Calculated properties

We ran GGA-PBE on an ultrathin sheet of HfSnS2Se2 (biaxial strain ε_∥ = +1.6%) and found that its elastic strain energy is 4.214 meV atom⁻¹ and its average in-plane stress (tensile positive) is 1.107 N/m. We ran GGA-PBEsol on PdNi2 (space group No. 15) ((010)-plane biaxial strain: +1.6%, cell clamped out of plane) and found that its average DOS within approximately ±0.2 eV of the Fermi level is 1.663 states/eV per atom, its spin polarization near the Fermi level is -81.44 %, its maximum local spin moment is 0.797 μB, its elastic strain energy is 8.557 meV atom⁻¹ and its average of the two in-plane principal stresses (tension taken as positive) is 7.451 GPa.